r²SCAN+rVV10, from the Fermi surface predicts that cubic Hf1 Pt1 Sb1 (F-43m) has a direction-averaged plasma frequency of 4.07 eV.
r²SCAN, from the Fermi surface predicts that tetragonal B4 Ru4 Th1 (I4_1/acd) has a direction-averaged plasma frequency of 1.44 eV.